First-principles data

Formula; Space group; Functional; Enthalpy of formation [eV/atom]
Si2TiV; Pmmm, #47; MACE-MPA-0 (machine-learned potential); -0.42
Hf3S8Ti; P-3m1, #164; r2SCAN+rVV10; -1.80